Computed values

Calculations on Mn$_7$GaN$_2$ (#225) with r2SCAN meta-GGA yield a volume of 12.3 Å³ per atom.
With r2SCAN meta-GGA, we obtain for Na$_2$Fe$_2$Ge$_2$N (#12) a volume of 16.5 Å³ per atom.